PdPt2SbTe (P21/m), lattice fixed to that of PdPt2AsTe; LDA (remark: doubtful: the cells may differ in a second way, such as a distortion that only some of them made, so their differences needn't come from the stated change); density of states within about 0.2 eV of the Fermi level: 0.399 states/eV per atom
Hf4B2GeZn (P-6m2), lattice fixed to that of Hf4C2GeZn; optB88-vdW; density of states within about 0.2 eV of the Fermi level: 0.561 states/eV per atom
Nb2AlC MAX phase (P63/mmc), +1.2% shear strain between [1-100] and [11-20]; LDA; density of states within about 0.2 eV of the Fermi level: 0.403 states/eV per atom
1T-HfTe2; vdW-DF3-opt2; density of states within about 0.2 eV of the Fermi level: 0.293 states/eV per atom; mean Fermi velocity: 4.662 10⁵ m/s
Pt3AgCd2 (P4/mmm); MS2; density of states within about 0.2 eV of the Fermi level: 0.333 states/eV per atom
Fe3Co4Pt3 (P3m1); optB86b-vdW; density of states within about 0.2 eV of the Fermi level: 1.053 states/eV per atom; spin polarisation near the Fermi level: -65.16 %; largest spin moment on one atom: 2.732 μB
BaAgF6 (R-3m); PBEsol+D3(BJ); density of states within about 0.2 eV of the Fermi level: 0.664 states/eV per atom
InP (Pm-3m); GGA-PBEsol; density of states within about 0.2 eV of the Fermi level: 0.562 states/eV per atom; mean Fermi velocity: 9.662 10⁵ m/s